Boltzmann equation in PET-MAD, on a structure that the potential relaxed and DFT didn't run on LiP2 (C2/m, #12), temperature: 300 finished: average κL at room temperature (MLIP, BTE) = 4.20 W/(m·K), maximum directional lattice thermal conductivity κ_lat at room temperature (BTE with MLIP force constants) = 8.78 W/(m·K), LTC in the most thermally resistive direction at room temperature from the phonon Boltzmann equation with MLIP force constants = 1.75 W/(m·K), κL anisotropy (max/min) at room temperature from the phonon BTE with an ML potential = 5.02, Tr(κL)/3 of the isotope-pure crystal at room temperature from the phonon Boltzmann equation with an ML interatomic potential = 4.22 W/(m·K), average phonon linewidth-to-frequency ratio at room temperature from the Boltzmann transport equation with a machine-learned interatomic potential = 5.2 %
Boltzmann equation in PET-OMat, on a structure that the potential relaxed and DFT didn't run on ZrRuTe (F-43m, #216), temperature: 300 finished: average κL at room temperature (MLIP, BTE) = 17.18 W/(m·K), maximum directional lattice thermal conductivity κ_lat at room temperature (BTE with MLIP force constants) = 17.18 W/(m·K), LTC in the most thermally resistive direction at room temperature from the phonon Boltzmann equation with MLIP force constants = 17.18 W/(m·K), κL anisotropy (max/min) at room temperature from the phonon BTE with an ML potential = 1.00, Tr(κL)/3 of the isotope-pure crystal at room temperature from the phonon Boltzmann equation with an ML interatomic potential = 19.00 W/(m·K), average phonon linewidth-to-frequency ratio at room temperature from the Boltzmann transport equation with a machine-learned interatomic potential = 0.3 %
Boltzmann equation in PET-MAD, on a structure that the potential relaxed and DFT didn't run on Cu4TiS4 (P-43m), temperature: 300 finished: average κL at room temperature (MLIP, BTE) = 3.59 W/(m·K), maximum directional lattice thermal conductivity κ_lat at room temperature (BTE with MLIP force constants) = 3.59 W/(m·K), LTC in the most thermally resistive direction at room temperature from the phonon Boltzmann equation with MLIP force constants = 3.59 W/(m·K), κL anisotropy (max/min) at room temperature from the phonon BTE with an ML potential = 1.00, Tr(κL)/3 of the isotope-pure crystal at room temperature from the phonon Boltzmann equation with an ML interatomic potential = 3.61 W/(m·K), average phonon linewidth-to-frequency ratio at room temperature from the Boltzmann transport equation with a machine-learned interatomic potential = 6.4 %
Boltzmann equation in PET-MAD, on a structure that the potential relaxed and DFT didn't run on KLa2PaO6 (P-3m1, #164), temperature: 300 finished: average κL at room temperature (MLIP, BTE) = 2.76 W/(m·K), maximum directional lattice thermal conductivity κ_lat at room temperature (BTE with MLIP force constants) = 3.68 W/(m·K), LTC in the most thermally resistive direction at room temperature from the phonon Boltzmann equation with MLIP force constants = 0.92 W/(m·K), κL anisotropy (max/min) at room temperature from the phonon BTE with an ML potential = 4.00, Tr(κL)/3 of the isotope-pure crystal at room temperature from the phonon Boltzmann equation with an ML interatomic potential = 2.78 W/(m·K), average phonon linewidth-to-frequency ratio at room temperature from the Boltzmann transport equation with a machine-learned interatomic potential = 3.8 %
Boltzmann equation in PET-OMAD (on a structure that the potential relaxed and DFT didn't) run on bismuth tantalate (BiTaO4) (C2/c, #15), temperature: 300 finished: average κL at room temperature (MLIP, BTE) = 3.00 W/(m·K), maximum directional lattice thermal conductivity κ_lat at room temperature (BTE with MLIP force constants) = 4.10 W/(m·K), LTC in the most thermally resistive direction at room temperature from the phonon Boltzmann equation with MLIP force constants = 2.40 W/(m·K), κL anisotropy (max/min) at room temperature from the phonon BTE with an ML potential = 1.69, Tr(κL)/3 of the isotope-pure crystal at room temperature from the phonon Boltzmann equation with an ML interatomic potential = 3.00 W/(m·K), average phonon linewidth-to-frequency ratio at room temperature from the Boltzmann transport equation with a machine-learned interatomic potential = 3.7 %
Boltzmann equation in PET-MAD (on a structure that the potential relaxed and DFT didn't) run on zirconium dichloride (ZrCl2) (P6_3/mmc, #194), temperature: 300 finished: average κL at room temperature (MLIP, BTE) = 21.80 W/(m·K), maximum directional lattice thermal conductivity κ_lat at room temperature (BTE with MLIP force constants) = 32.10 W/(m·K), LTC in the most thermally resistive direction at room temperature from the phonon Boltzmann equation with MLIP force constants = 1.00 W/(m·K), κL anisotropy (max/min) at room temperature from the phonon BTE with an ML potential = 31.09, Tr(κL)/3 of the isotope-pure crystal at room temperature from the phonon Boltzmann equation with an ML interatomic potential = 24.00 W/(m·K), average phonon linewidth-to-frequency ratio at room temperature from the Boltzmann transport equation with a machine-learned interatomic potential = 0.6 %
Boltzmann equation in PET-MAD, on a structure that the potential relaxed and DFT didn't run on Tl2Cu2TiSe4 (P4_2/mcm, #132), temperature: 300 finished: average κL at room temperature (MLIP, BTE) = 0.44 W/(m·K), maximum directional lattice thermal conductivity κ_lat at room temperature (BTE with MLIP force constants) = 0.57 W/(m·K), LTC in the most thermally resistive direction at room temperature from the phonon Boltzmann equation with MLIP force constants = 0.20 W/(m·K), κL anisotropy (max/min) at room temperature from the phonon BTE with an ML potential = 2.89, Tr(κL)/3 of the isotope-pure crystal at room temperature from the phonon Boltzmann equation with an ML interatomic potential = 0.45 W/(m·K), average phonon linewidth-to-frequency ratio at room temperature from the Boltzmann transport equation with a machine-learned interatomic potential = 6.8 %
Boltzmann equation in PET-MAD, on a structure that the potential relaxed and DFT didn't run on La5InTe8 (I-4), temperature: 300 finished: average κL at room temperature (MLIP, BTE) = 0.75 W/(m·K), maximum directional lattice thermal conductivity κ_lat at room temperature (BTE with MLIP force constants) = 0.81 W/(m·K), LTC in the most thermally resistive direction at room temperature from the phonon Boltzmann equation with MLIP force constants = 0.73 W/(m·K), κL anisotropy (max/min) at room temperature from the phonon BTE with an ML potential = 1.11, Tr(κL)/3 of the isotope-pure crystal at room temperature from the phonon Boltzmann equation with an ML interatomic potential = 0.76 W/(m·K), average phonon linewidth-to-frequency ratio at room temperature from the Boltzmann transport equation with a machine-learned interatomic potential = 2.2 %